Calculated properties

Calculations on a single O atom inserted into amorphous Zr<sub>41</sub>Si<sub>11</sub>N<sub>48</sub> (in one cell, at the highest saddle of the easiest endless path, with nearby atoms Zr 2.01, Zr 2.04, Zr 2.14 Å away) with DFT (r2SCAN) (remark: a learned potential made the glass) yield an imaginary wavenumber of O with the host held fixed, lowest of its three modes of 206 cm⁻¹, a ν<sub>2</sub> of O (fixed host, ν<sub>1</sub> ≤ ν<sub>2</sub> ≤ ν<sub>3</sub>) of 452 cm⁻¹ and a vibrational frequency ν<sub>max</sub> of O (highest of 3 modes, fixed host) of 640 cm⁻¹.